We ran r²SCAN on a neutral As-on-S antisite in Ag3AsS4 (P-43m) (32-atom cell) (remark: doubtful) and found that its density of states within about 0.4 eV of the Fermi level is 0.203 states/eV per atom.